With hybrid DFT (HSE06), we obtain for a nitrogen atom occupying a tellurium lattice site in orthorhombic Ag$_2$GeTe$_2$S (No. 36) an acceptor ionization energy (0/−) of 0.05 eV and a (0/−) charge transition level below the CBM of 0.63 eV. With DD-RSH-CAM, we obtain for a missing oxygen atom in tetragonal Na$_2$HgO$_2$ (No. 139) (remark: further charges may be stable) a (+/0) charge transition level above the VBM of 2.74 eV and a donor ionization energy (+/0) of 1.86 eV. With r2SCAN with HSE06 band edges, we obtain for Ce on Li's site in LiTa3O8 (C2/c) (remark: further charges may be stable) a (3+/2+) charge transition level above the VBM of 2.99 eV, a (3+/2+) charge transition level below the CBM of 1.95 eV, a (2+/+) charge transition level above the VBM of 4.62 eV and a (2+/+) charge transition level below the CBM of 0.32 eV. Calculations on a niobium atom occupying a tungsten lattice site in monoclinic Zn$_2$WO$_4$ (No. 15) with hybrid DFT (HSE06) yield an acceptor ionization energy (0/−) of 0.02 eV and a (0/−) charge transition level below the CBM of 1.85 eV. Calculations on a carbon atom occupying an antimony lattice site in orthorhombic Ba$_5$Sb$_4$ (No. 64) (8f site at (0, 0.11, 0.61)) with r2SCAN+rVV10 with HSE06 band edges yield an acceptor ionization energy (0/−) of 0.45 eV and a (0/−) charge transition level below the CBM of 0.27 eV. Calculations on a nitrogen atom occupying a selenium lattice site in orthorhombic KCuZrSe$_3$ (No. 63) (8f site at (0, 0.38, 0.55)) with hybrid DFT (HSE06) yield an acceptor ionization energy (0/−) of 0.00 eV and a (0/−) charge transition level below the CBM of 1.01 eV. With DFT (r2SCAN), we obtain for N on O's site next to Si on Al's site in alpha-Al2O3 (R-3c) a (3+/2+) charge transition level above the VBM of -0.13 eV, a (2+/+) charge transition level above the VBM of -0.18 eV, a (+/0) charge transition level above the VBM of 1.52 eV and a (0/2−) charge transition level above the VBM of 6.54 eV. Calculations on a complex of a beryllium atom occupying a silicon lattice site and a magnesium atom occupying a silicon lattice site in 4H-SiC with hybrid DFT (HSE06) (remark: Be_Si–Mg_Si(-4) may not be converged) yield a (3−/4−) charge transition level above the VBM of 2.63 eV and a (3−/4−) charge transition level below the CBM of 0.51 eV.